DFT results

| compound | space group | case | functional | remark | result |
|---|---|---|---|---|---|
| amino-functionalized HfO₂(001) (monoclinic phase, μ-NH₂ coverage 3.8/nm², μ-OH coverage 3.8/nm²) | - | reaction NH2* + aniline → NHPh* + NH3, 1.06 nm² cell, gas at 10 Pa | transition-state theory on HSE06-D3(BJ)//r2SCAN+rVV10 | r2SCAN+rVV10 missed its lab check on sticking probabilities; the slab has a lower form | log10 of the net rate per site in s⁻¹ at 150 °C, ignoring competing reactions 1.6; log10 of the net rate per site in s⁻¹ at 250 °C, ignoring competing reactions 1.2; log10 of the net rate per site in s⁻¹ at 350 °C, ignoring competing reactions 0.9; log10 of the net rate per site in s⁻¹ at 450 °C, ignoring competing reactions 0.7 |
| originally adsorbate-free (101) facet of anatase TiO₂ after an uptake of 2.6 HCl per nm² | - | reaction HCl(g) → HCl(surface, split or whole), 1.16 nm² cell | HSE06//r2SCAN+rVV10 | not checked against measurements | integral reaction energy at this coverage, averaged from zero coverage -0.93 eV; mean energy change of the reaction on going from 1.7 nm⁻² to this coverage -0.94 eV |
| P21/c Hf₀.₅Zr₀.₅O₂ with 6.25% of the cations replaced by Ca, charge-balanced by O vacancies at 3.12% site concentration | - | clamped to the polar phase's (111) plane at +2% biaxial strain, in its own lowest orientation, one quasi-random Hf15Zr15Ca2O62 cell | r2SCAN+rVV10 | not checked against measurements | mean strain-clamped static permittivity, electronic plus ionic 19.2; clamped static out-of-plane κ for a long axis about 55° and a 2-fold axis about 55° to the film normal, the normal lying in the obtuse angle 20.0; orientationally averaged ε∞ 4.73; ε_min^S (static, smallest principal value) 16.6; intermediate principal static dielectric constant at constant strain 20.0; greatest principal value of the static relative permittivity tensor at zero strain change 20.9 |
| Si–N bond cleavage by HF together with H₃O⁺ in the silicon nitride cluster model Si(NH₂)₃-N(SiH₃)₂ in aqueous solution | - | 3 further explicit waters, etchant at 1 mol/L, its parts already together, associative path | ωB97M-V/C-PCM//B3LYP-D4 | this method missed its lab check | Gibbs free energy of the fourth intermediate (adduct) relative to the separated reactants at 25 °C -169.4 kJ/mol; G(TS5) − G(separated reactants) at 25 °C for the step with 2 H transfers -76.6 kJ/mol; free energy of intermediate 5 (adduct) at 25 °C with respect to the separated reactants -99.5 kJ/mol; Gibbs energy ΔG of transition state 6 (silicon–nitrogen bond cleavage) at 25 °C referenced to the reactants at infinite separation -96.4 kJ/mol; G_rel of the product complex (25 °C, reference: infinitely separated reactants) -198.2 kJ/mol |
| rock-salt polymorph of MgO | - | (111) film at +2% biaxial strain, space group R-3m, pseudocubic axes a ≤ b ≤ c, single domain at 0 K and fixed strain | PBEsol | not checked against measurements; r2SCAN+rVV10 misses the rise in permittivity seen in real (Be,Mg)O films | orientationally averaged static dielectric constant 11.3; through-thickness static relative permittivity 11.2; static εr (E ∥ a) 11.3; static εr along b 11.3; static dielectric tensor component εcc 11.3 |
| reaction Co(tmeda)Cl2* + SiI3* → Co(tmeda)Cl* + SiClI3* on Co/Si-terminated CoSi(100) | - | tmeda: tetramethylethylenediamine | rev-vdW-DF2 | this method puts whole depositions too far uphill; an adsorbate has partly split | ΔE_rxn (species adsorbed separately) 0.41 eV |
| Ta₄N₃ | I4/mmm, #139 | vacancy-mediated W diffusion on the Ta sublattice, an ordered alloy | r2SCAN | not checked against measurements | solute–vacancy binding enthalpy at 0 K (positive when the pair is bound) 0.09 eV |
| amorphous InGaZnO₄ cooled from the melt at 3 K/ps | - | O atom (bonded to 2 In, 1 Ga and 1 Zn; 2.95 Å from the defect) at an O vacancy holding one H (charge +1; as H on metal; the missing O was bonded to 2 In, 1 Ga and 1 Zn; nearest metals In at 2.1 Å, Zn at 2.2 Å, Ga at 2.2 Å, In at 2.8 Å and Ga at 3.3 Å) | r2SCAN | not checked against measurements; a learned potential made the glass; includes a lasting rearrangement of the glass; without the cell's charged background, about 0.2 eV higher per unit of positive charge; with the core hole its sign may differ | O 1s binding energy shift in the initial-state approximation, relative to the O mean in the pristine film -0.09 eV; initial-state O 1s core-level binding energy shift relative to the same atom in the defect-free structure -0.06 eV |
| In₂O₃ in the amorphous state | - | 11 O atoms (those within 4 Å of the defect) at interstitial H (charge -1; as H on metal; nearest metals In at 1.8 Å, In at 2.0 Å, In at 2.5 Å, In at 3.3 Å and In at 3.7 Å) | r2SCAN | not checked against measurements; a learned potential made the glass; usually not the lowest form at this charge; without the cell's charged background, about 0.2 eV higher per unit of positive charge | mean O 1s ΔBE (initial state, same atoms, defective minus defect-free) -0.17 eV |
| trimolybdenum silicide | Pm3̄n, #223 | Cl on the Si site | RPBE + defect scattering theory | not checked against measurements | residual resistivity increase per at.% of defects, dilute limit 7.50 μΩ cm per at.% |
| the reaction NbF4* → NbF3* + F* on Si-terminated NbSi2(10-12) | - | - | harmonic transition-state theory on RPBE//rev-vdW-DF2 | the surface itself rearranges | 200 °C forward rate constant, log10(k/s⁻¹) 5.6; 300 °C forward rate constant, log10(k/s⁻¹) 6.8; 400 °C forward rate constant, log10(k/s⁻¹) 7.6; log10 of the reverse rate constant in s⁻¹ at 300 °C, per site at unit coverages 7.6 |
| PH₃(ads) on IrAl(110) with Al/Ir termination | - | - | rev-vdW-DF2 | this method missed its lab check | Ead (negative = bound) -1.79 eV |
| gaseous Cu(O2CH)⁺ | - | doublet, cation of: (formato)copper | ωB97X-D3(BJ) | - | stockholder (Hirshfeld) charge on Cu 0.96 e; Hirshfeld charge on the formato ligand 0.04 e; Hirshfeld spin density on Cu 0.47; Hirshfeld spin population on the formato ligand 0.53 |
| aqueous cleavage of the Ti-N bond of Ti(OOH)(OH)2-NHTi(OH)3 (a cluster model of titanium nitride in peroxide) by water | - | 3 further explicit waters, in pure water, hydrolysis | B3LYP-D4/C-PCM | this method missed its lab check; the metal has fewer neighbors than in many solids, so may react far more easily than its film; the metal may hold too few waters; ωB97M-V's barriers on metals are below measured ones; forms with a further bridge, which can be much lower, were left out | G(top) − G(bottom) at 25 °C for the two points that set the ωB97M-V barrier 17.9 kJ/mol |
| reaction RuO₃(OH)* + H* → RuO₃* + H₂O* on the Ru(101̄5) surface | - | - | harmonic transition-state theory on r2SCAN+rVV10//rev-vdW-DF2 | the same calculation in rev-vdW-DF2 missed its lab check on barriers; the saddle is only one stage's, and another may be higher; DFT didn't follow the whole path | 200 °C forward rate constant per site at unit coverages, log10(k/s⁻¹) 0.3; 300 °C forward rate constant per site at unit coverages, log10(k/s⁻¹) 2.6; 400 °C forward rate constant per site at unit coverages, log10(k/s⁻¹) 4.2; log10 of the reverse rate constant in s⁻¹ at 300 °C, per site at unit coverages 4.2 |
| metallic rhodium | Fm3̄m, #225 | freestanding 1.76 nm (111) film, 8 atomic layers, with 8 O atoms/nm² adsorbed in an ordered layer on the top face, 300 K, current along [10-1] | PBEsol on rescaled r2SCAN geometries | not checked against measurements; functionals differ widely on its moments; for the clean film: the relaxation wasn't fully converged | ballistic conductance relative to the clean film along the same crystal direction 0.852 |